cubic Si [Fd-3m], selenium replacing silicon at the Shockley partial of 90° character, Burgers vector 1/6⟨112⟩, line along ⟨110⟩, glide plane (111), core structure: glide set, with the single-period reconstruction, one defect per 15.4 Å of line / DFT-r2SCAN (remark: not checked against measurements) / core-site defect level (+1/0) above bulk Ev 0.19 eV / ε(+2/+1) − E_VBM in the bulk 0.23 eV / ε(+1/0) − E_VBM in the bulk 0.58 eV